* Mg2Ni4Si3 (Cmce, #64): HSE calculated E_gap 0.00 eV